When NiTaSi₂ (Pmn2₁) is calculated with DFT-r2SCAN, the electronic density of states near the Fermi level (within about 0.2 eV) is 0.469 states/eV per atom. When the (001) face of Ni₂Fe (P2/m) (12.1 Å film) is calculated with optB88-vdW, the magnetic moment is 1.32 μ_B/atom.